Calculated properties

1. wurtzite zinc oxide in P6_3mc, Cu at the Zn position paired with Ga at the Zn position, charge +1, spin 1/2, about C1 symmetry, nucleus: Cu with 4 O at 1.91 to 2.20 Å, part of the defect and with the most spin: HSE (remark: transition-metal guests' couplings missed their lab check; much of the isotropic part may be the PAW potential's error; the orbital term is left out, and may be large) isotropic ⁶³Cu HFCC -240 MHz